First-principles data

## Pca2₁ HfO2 with 3.12% Ca on cation sites, compensated by vacancies on 1.56% of O sites, (111) film at -2% biaxial strain, one quasi-random Hf31CaO63 cell
r2SCAN+rVV10 results
unit-cell volume per cation site: 32.53 Å3
⟨δ_polar⟩ of the anions from fluorite sites: 0.287 Å
in-plane film stress, averaged over the two in-plane directions (tensile > 0): -8.4 GPa

## (11-25)[1-100] symmetric tilt grain boundary in hcp Os
RPBE results
remark: not checked against measurements
W_sep: 4.73 J m⁻²

## amorphous SiO2 with 4.1 OH/nm², reaction O-H* + Ru(PhEt)(Et-chd) → O-Ru(PhEt)(Et-chd·H)* (Ru(PhEt)(Et-chd) = (1-ethyl-1,4-cyclohexadiene)(ethylbenzene)ruthenium), 1.45 nm² cell
optB88-vdW//r2SCAN+rVV10 results
remark: r2SCAN+rVV10 missed its lab check on barriers; a higher saddle may lie on the way; a lower path may exist; an approximate top, which may be no true saddle; one patch of a glass that a learned potential made; the slab has a lower form
transition-state energy relative to the separated reactants: -1.17 eV

## gaseous HfCl4(py)⁻, doublet, anion of: tetrachloro(pyridine)hafnium
ωB97X-D3(BJ) results
minimum center–ligand bond length r(Hf–Cl): 2.398 Å
longest Hf–Cl distance from the central atom to a ligand: 2.438 Å
Hf–N separation: 2.104 Å
smallest Cl–Hf–Cl valence angle: 89 degrees
maximum Cl-Hf-Cl angle: 180 degrees
narrowest Cl–Hf–N angle: 90 degrees